At the GFN1-xTB (tight binding) level, P substituting for S (PS) in NbSSe (#160) (25% P) (remark: doubtful: it relaxed to a cell whose proportions differ from the given one's by over 8%) shows a density of states N(E) averaged over approximately E<sub>F</sub> ± 0.4 eV of 0.935 states/eV per atom.
According to optB86b-vdW, LaC<sub>2</sub> (#69) has a density of states N(E) averaged over approximately E<sub>F</sub> ± 0.4 eV of 0.355 states/eV per atom.
According to PBE, Cd substituting for Ag (CdAg) in AgZnPt<sub>2</sub> (#123) (1 in 8) has a density of states N(E) averaged over approximately E<sub>F</sub> ± 0.4 eV of 0.394 states/eV per atom.
At the r2SCAN level, RbAgF3 (I4/mcm) shows a density of states N(E) averaged over approximately E<sub>F</sub> ± 0.4 eV of 0.261 states/eV per atom.
According to PBEsol, rock-salt CdTe (#225) has a density of states N(E) averaged over approximately E<sub>F</sub> ± 0.4 eV of 0.364 states/eV per atom.
At the r2SCAN level, neutral antisite Si on the Ge sublattice (SiGe) in Si<sub>4</sub>C<sub>3</sub>Ge (#115) (32-atom cell) shows a density of states N(E) averaged over approximately E<sub>F</sub> ± 0.4 eV of 0.138 states/eV per atom.
At the LDA level, Ga<sub>2</sub>InAsSb<sub>2</sub> (#156) shows a density of states N(E) averaged over approximately E<sub>F</sub> ± 0.4 eV of 0.097 states/eV per atom.
At the r2SCAN level, LiFeP (P4/nmm) shows a density of states N(E) averaged over approximately E<sub>F</sub> ± 0.4 eV of 0.541 states/eV per atom.
At the vdW-DF level, Pt substituting for Au in AuAg3 (P-6m2) (25% Pt) (remark: doubtful) shows a density of states N(E) averaged over approximately E<sub>F</sub> ± 0.4 eV of 0.291 states/eV per atom.
At the r2SCAN+rVV10 level, the neutral Bi vacancy (VBi) (10-fold site) in Bi<sub>2</sub>Pt<sub>2</sub>LaLu (#160) (24-atom cell) shows a density of states N(E) averaged over approximately E<sub>F</sub> ± 0.4 eV of 0.206 states/eV per atom.
At the r2SCAN level, N substituting for C (NC) (next to 2 Hf and 4 Ta) in TaHfC<sub>2</sub> (#123) (12.5% N) shows a density of states N(E) averaged over approximately E<sub>F</sub> ± 0.4 eV of 0.241 states/eV per atom.
At the PBE+D3(BJ) level, Cu2H (C2/m) shows a density of states N(E) averaged over approximately E<sub>F</sub> ± 0.4 eV of 0.165 states/eV per atom.
According to r2SCAN, Cr<sub>2</sub>Ti<sub>2</sub>ZrN<sub>5</sub> (#160) has a density of states N(E) averaged over approximately E<sub>F</sub> ± 0.4 eV of 0.252 states/eV per atom, a DOS spin polarization near E<sub>F</sub> of -16.40 % and a highest spin magnetic moment among all atomic sites of 2.253 μ_B.
According to PBEsol, the neutral Sn vacancy (VSn) in SnZr<sub>3</sub> (#225) (32-atom cell) has a density of states N(E) averaged over approximately E<sub>F</sub> ± 0.4 eV of 1.296 states/eV per atom.
According to LDA, the neutral Cu vacancy (VCu) in CuZrSiAs (#129) (32-atom cell) has a density of states N(E) averaged over approximately E<sub>F</sub> ± 0.4 eV of 0.199 states/eV per atom.
At the WC level, the neutral Li vacancy (VLi) in LiInO (#65) (under -0.8% of biaxial strain in the (110) plane (on the ordered crystal's own axes), 24-atom cell) shows a density of states N(E) averaged over approximately E<sub>F</sub> ± 0.4 eV of 0.193 states/eV per atom.
According to r2SCAN+rVV10, PdSi (#198) has a density of states N(E) averaged over approximately E<sub>F</sub> ± 0.4 eV of 0.356 states/eV per atom.
According to LDA, the neutral H interstitial (H<sub>i</sub>) in CrV<sub>4</sub>Ta (#216) (24-atom cell) has a density of states N(E) averaged over approximately E<sub>F</sub> ± 0.4 eV of 0.738 states/eV per atom.
At the PBE+D3(BJ) level, SnPtSSe3 (P3m1) shows a density of states N(E) averaged over approximately E<sub>F</sub> ± 0.4 eV of 0.190 states/eV per atom.
At the GFN1-xTB (tight binding) level, Sb substituting for Si (SbSi) (site 2 of 3) in CSi<sub>7</sub> (#146) (1 in 28) shows a density of states N(E) averaged over approximately E<sub>F</sub> ± 0.4 eV of 0.250 states/eV per atom.
At the PBEsol level, Zr<sub>4</sub>C<sub>3</sub>N (#221) shows a density of states N(E) averaged over approximately E<sub>F</sub> ± 0.4 eV of 0.215 states/eV per atom.
According to vdW-DF-C09, Bi substituting for Fe (BiFe) in Al<sub>2</sub>FeO<sub>4</sub> (#227) (1 in 4) (remark: doubtful) has a density of states N(E) averaged over approximately E<sub>F</sub> ± 0.4 eV of 0.355 states/eV per atom and a DOS spin polarization near E<sub>F</sub> of -40.07 %.
According to PBE, CuO (#131) has a density of states N(E) averaged over approximately E<sub>F</sub> ± 0.4 eV of 0.562 states/eV per atom.
According to r2SCAN, As substituting for Si (AsSi) (10-fold site) in PdRuSi<sub>4</sub> (#166) (25% As) has a density of states N(E) averaged over approximately E<sub>F</sub> ± 0.4 eV of 0.312 states/eV per atom.